transition-state theory on rev-vdW-DF2//r²SCAN+rVV10 run on amorphous Al₂O₃ surface with an OH density of 7.2 nm⁻², reaction C2F3O2* + H* → CF3COOH at a full inhibitor layer of CF3COOH (bound by CF3COOH + OH* → C2O2F3* + H2O; 3.6 per nm²), 1.11 nm² periodic slab model (remark: r2SCAN+rVV10 missed its lab check on layers' densities and losses; one patch of a glass that a learned potential made; the slab has a lower form) finished: activation energy of the forward reaction from the local Arrhenius slope at 250 °C = 0.71 eV, log10 of the forward reaction rate constant in s⁻¹, T = 250 °C = 6.3, log10 of the rate constant of the reverse reaction in s⁻¹ at 250 °C = 12.5, Ea for desorption of the gaseous product (Arrhenius, 250 °C) = 0.66 eV, log10 k in s⁻¹ for the product desorption step at 250 °C = 11.1
ωB97M-V//ωB97X-D3(BJ) run on gaseous SbCl2(OMe), name: dichloro(methoxo)antimony finished: energy change of the cation on relaxation from the neutral geometry = -0.66 eV
rev-vdW-DF2 run on SiBr₂CH₃(ads) → CH₃(ads) + SiBr₂(ads) on TaSi₂(101̄2) with Si termination finished: C–Si distance in the transition state, breaking bond = 2.20 Å, imaginary frequency of the transition state (magnitude, rigid slab) = 187 cm^-1, net adsorbate charge at the transition state from Bader analysis = -0.51 e, ZPVE correction to the forward barrier height = -0.03 eV
r²SCAN with spin–orbit coupling + Boltzmann transport with a constant mean free path run on As7 Re3 (space group Im3̄m), structure optimized with r2SCAN (remark: the same calculation in r2SCAN missed its lab check; the mean Hall coefficient's sign depends on the scattering that is assumed) finished: ordinary Hall coefficient R0 in the weak-field limit at 295 K (negative for electron-like carriers) = -7.03 ×10⁻¹⁰ m³/C
LDA run on Co substituting for Ni at the Σ3 (112)[11̄0] symmetric tilt grain boundary in CsCl-type NiAl, boundary loaded with 1.24 solute atoms per nm² (remark: the solute's site lies off the boundary plane; the functionals differ on the solute's moment) finished: magnetic moment of the Co solute = 0.00 μB
DD-r²SCAN run on InGaZnO4 (space group P2/m), Li on Zn's site, with its cations ordered, in its lowest form at each charge (remark: not checked against measurements) finished: trace of the relaxation volume tensor for q = -1, EF at the VBM = -3.4 Å3, V_rel (q = -1, EF = CBM) = -7.1 Å3, sensitivity of the defect formation energy to biaxial tensile strain in the (001) plane, charge state -1, electron chemical potential at the VBM = -54 meV/%, linear coefficient of E_f(ε) for uniaxial stress in the [100] direction, ε > 0 in tension, charge state -1, εF at the VBM = -10 meV/%
r²SCAN+rVV10 run on clean AlN(11-20), neutral Ge atom on Al's site, 1.07 nm² cell (remark: its k-points omit Γ, so the gap may be too wide; the reference has a trapped carrier, so it depends on that one's depth) finished: highest occupied level of the slab (with Ge in the third atomic layer, relative to vacuum) = -3.41 eV, lowest unoccupied level of the slab (with Ge in the third atomic layer, relative to vacuum) = -2.45 eV, highest occupied level of the slab (with Ge in the fourth atomic layer, relative to vacuum) = -3.27 eV, lowest unoccupied level of the slab (with Ge in the fourth atomic layer, relative to vacuum) = -2.51 eV
HSE run on N_O + H near the a-Al₂O₃/bixbyite-In₂O₃(001) interface, depth into In₂O₃ (bixbyite) from interface 1: 2.5 Å (remark: one site in one model; the passivant doesn't stay bonded at the defect) finished: net spin magnetic moment in charge state +2 = 0.00 μB